First-principles data

- Ti2IrPtCu2Al2 in P-4m2: M06-SX calculated band gap 0.0 eV
- lead metatantalate (PbTa2O6) in P-31m: DFT (PBEsol) volume 14 Å3/atom
- Zr2IrNiGe4 in Pm, +3% uniaxial strain along [001], other dimensions held: r2SCAN meta-GGA N(E) within ~0.2 eV of E_F 0.332 states/eV per atom, E_strain 10.18 meV atom⁻¹, uniaxial stress (+ tensile, − compressive) 6.183 GPa
- Sr4Sb2S in I4/mmm: DFT-LDA electron effective mass m* 0.27 m₀
- strontium metaborate (SrB2O4) in Cccm: SCAN harmonic average of the effective mass of holes over crystal directions 2.220 m₀, optical transition energy (median) 14.31 eV
- ordered ScZr0.5Ti0.5Co2 in P4/mmm, +2.4% biaxial strain in the (100) plane: r2SCAN+rVV10 (remark: doubtful) volume 15 Å3/atom
- Sc2BiSe in Pmmn: DFT (PBEsol) elastic-constant Debye temperature T_D 284.6 K
- ZrPd3 in Pm-3m, on the lattice of YPd3: r2SCAN meta-GGA avg. NN distance r_NN 2.899 Å, mean distance between the zirconium site and the 12 closest atoms 2.899 Å
- AlBiO3 in C2/m, -1% biaxial strain in the (001) plane: DFT (PBEsol) calculated band gap 2.3 eV
- RbCrTeO6 in P312, at 5 GPa: WC max. atomic spin moment m_s 0.949 μB
- AgAlGeS4 in I-4, +2% uniaxial strain along [001]: DFT-LDA harmonic average of the effective mass of holes over crystal directions 1.409 m₀, optical transition energy (median) 5.464 eV, E_strain 0.753 meV atom⁻¹, uniaxial stress (+ tensile, − compressive) 0.603 GPa
- U3RuRh2Sn3 in P-6, +1.5% biaxial strain in the (0001) plane, other dimensions held: r2SCAN meta-GGA (remark: doubtful) N(E) within ~0.2 eV of E_F 0.902 states/eV per atom, spin polarization around the Fermi energy 55.79 %, max. atomic spin moment m_s 2.175 μB, E_strain 7.532 meV atom⁻¹, average in-plane stress (tensile positive) 3.704 GPa
- Os2Fe4GaSn in Amm2: DFT (PBEsol) N(E) within ~0.2 eV of E_F 0.951 states/eV per atom, spin polarization around the Fermi energy -13.70 %, max. atomic spin moment m_s 2.209 μB
- Cd5BeS3Te3 in Cm, -1.2% biaxial strain in the (001) plane: DFT (PBEsol) volume 26 Å3/atom
- Ca2Au4Zn3Ga in P-4m2, -3% uniaxial strain along [110]: r2SCAN meta-GGA calculated band gap 0.0 eV
- MnSb in Cmcm: DFT-LDA calculated band gap 0.0 eV